Computed values

* CuAu-I ordered In0.5Ga0.5As, H interstitial neighboring Si on the Ga site, ordered alloy: HSE06 hybrid DFT (remark: shallow levels aren't counted) lowest stable charge 0 e
* Tl5Se2I (I4/mcm), (112) surface, ending in half a plane of Tl over Tl, from the bulk band edges: r2SCAN+rVV10 electron affinity 3.11 eV
* SrHfO3 (Pnma), O self-interstitial, at the allowed chemical potentials that minimize its formation energy: r2SCAN with HSE06 band edges (remark: further charges may be stable) formation energy with Fermi level at valence band top (charge +2) 1.21 eV, formation energy with Fermi level at valence band top (charge +1) 1.42 eV, formation energy with Fermi level at valence band top (charge 0) 2.23 eV, formation energy with Fermi level at valence band top (charge -1) 5.00 eV, formation energy with Fermi level at valence band top (charge -2) 7.71 eV
* LaRh0.25V0.75O3 (P21/c), randomly mixed alloy: r2SCAN+U formation energy -3.07 eV per atom
* aragonite-type BaCO3, migration of the Ba interstitial, ion charge: 2, path: the easiest that leads in all three directions: r2SCAN on a learned potential's paths migration barrier in all three directions 1.04 eV
* Tb2Cu2In(100) surface (P4/mbm), top layer Tb, then Cu: r2SCAN meta-GGA tensile surface stress averaged over directions 0.8 N/m
* Hf2NbTe2 (I4/mmm): r2SCAN+rVV10 layer strain when freed 0.0 %, layer spacing in the crystal 9.03 Å, shortest contact between layers 4.02 Å
* Ag3F8 (P21/c), (010) surface, ending in F over Ag and F: r2SCAN meta-GGA moment within spheres of topmost atoms (Ag) 0.00 μB
* mazorite (Ba3(PO4)2), O self-interstitial: DD-RSH-CAM transition level above valence band (+2/+1) 1.86 eV, transition level below conduction band (+2/+1) 7.20 eV, transition level above valence band (+1/0) 2.29 eV, transition level below conduction band (+1/0) 6.76 eV, transition level above valence band (0/-1) 4.54 eV, transition level below conduction band (0/-1) 4.51 eV
* beta-Si3N4 (P63/m), C on Si's site next to Mg on Si's site: HSE06 hybrid DFT transition level above valence band (0/-1) 2.04 eV, transition level below conduction band (0/-1) 3.73 eV, transition level above valence band (-1/-2) 2.20 eV, transition level below conduction band (-1/-2) 3.58 eV
* Sr(OH)2 (Pnma), (100) surface, ending in H over H and O: r2SCAN meta-GGA empty surface states below conduction bottom 0.38 eV, tensile surface stress averaged over directions -0.2 N/m
* orthorhombic SiS2, Ti on the Si site: r2SCAN+rVV10 with HSE06 band edges transition level above valence band (0/-1) 2.93 eV, transition level below conduction band (0/-1) 0.91 eV
* Cd2TeSe (P3m1), neutral Se vacancy, Se-rich: r2SCAN+rVV10 unrelaxed formation energy 3.87 eV, change of net moment 0.0 μB
* Sc2WO6(110) surface (P42/mnm), top layer O, then 2 O: r2SCAN meta-GGA surface energy 1.04 J/m²
* K4Ti3S14(10-1) surface (C2/c), top layer S, then K: r2SCAN meta-GGA tensile surface stress averaged over directions 0.2 N/m
* Fe6Si(0001) surface (R-3m), top layer half a layer of Fe, then Fe, Fe, Fe and Fe: r2SCAN meta-GGA work function 3.87 eV
* FeAlO(PO4) (P21/c), (001) face, top layer O, then half a layer of O and FeO2: r2SCAN+U outer atoms move out from slab middle (O) -1.12 Å
* ordered Ga0.2Al0.8Sb(010) surface (Imm2), top layer AlSb, then AlSb and GaSb, from the bulk band edges: r2SCAN+rVV10 ionization potential 4.97 eV
* BaNbF7 (P21/m), (10-1) surface, ending in F over 2 F, from the bulk band edges: r2SCAN meta-GGA ionization potential 9.68 eV
* K2Zn(H2P2O7)2·2H2O (P-1), O-site vacancy, Wyck. 2i, x/a = 0.05, y/b = 0.21, z/c = 0.77: HSE06 hybrid DFT (remark: further charges may be stable) transition level above valence band (+2/0) 2.95 eV, transition level below conduction band (+2/0) 4.18 eV
* Ca2Pd2Si(010) surface (Fdd2), top layer half a layer of Si, then Ca: r2SCAN meta-GGA outer atoms move out from slab middle (Si) -0.28 Å
* LaCuTeSe(112) surface (P21/c), top layer Te (out of La2CuTeSe), then La2CuSe (out of La2CuTeSe) and Se: r2SCAN+rVV10 tensile surface stress averaged over directions 0.4 N/m
* Cu2CdSnSeS3(010) surface (Cm), top layer half a layer of CuS, then CuS and, on the other side, top layer half a layer of CuS, then CdSnSeS: r2SCAN meta-GGA mean surface energy 0.53 J/m², mean tensile surface stress averaged over directions 0.2 N/m
* NbI4 (Cmc21), I vacancy, site 8b at 0.24 0.24 0.84, in equilibrium with the phases into which the crystal would decompose: r2SCAN+rVV10 with HSE06 band edges formation energy with Fermi level at valence band top (charge +1) 0.23 eV, formation energy with Fermi level at valence band top (charge 0) 0.86 eV
* Ba2(BO3)Br (P-3m1), N on the O site: DD-RSH-CAM transition level above valence band (+1/0) 2.55 eV, transition level below conduction band (+1/0) 4.32 eV, transition level above valence band (0/-1) 4.43 eV, transition level below conduction band (0/-1) 2.45 eV
* Rb3PdH5 (P4/mbm), Na on Rb's site, site 4h at 0.18 0.68 0.5, in equilibrium with the phases into which the crystal would decompose: r2SCAN with HSE06 band edges formation energy with Fermi level at valence band top (charge +2) -2.27 eV, formation energy with Fermi level at valence band top (charge 0) 0.28 eV, formation energy with Fermi level at valence band top (charge -1) 4.21 eV, formation energy with Fermi level at valence band top (charge -2) 8.40 eV
* In2O2.938Se0.062 (Ia-3), randomly mixed alloy: r2SCAN meta-GGA volume 13.3 Å³ per atom
* Sr3Ru4Ga4(100) surface (I-43m), top layer 2 Ga, then 2 Ru: r2SCAN meta-GGA surface energy 1.42 J/m²
* Ni2CuAl3(001) surface (P4/mmm), top layer half a layer of Cu, then Al: r2SCAN meta-GGA surface energy 1.83 J/m²
* NaYbS2 (R-3m), (0001) surface, ending in half a plane of Na over S: r2SCAN meta-GGA work function 3.16 eV
* InGaO3 (R-3), N on O's site: HSE06 hybrid DFT (remark: further charges may be stable) transition level above valence band (+3/+2) 1.15 eV, transition level below conduction band (+3/+2) 2.26 eV, transition level above valence band (+2/+1) 1.47 eV, transition level below conduction band (+2/+1) 1.95 eV, transition level above valence band (+1/0) 1.61 eV, transition level below conduction band (+1/0) 1.81 eV
* Na2Ta4O11 (R-3c), F on O's site, site 36f at 0.03 0.28 0.53: r2SCAN with HSE06 band edges (remark: further charges may be stable) transition level above valence band (+1/0) 4.62 eV, transition level below conduction band (+1/0) 0.39 eV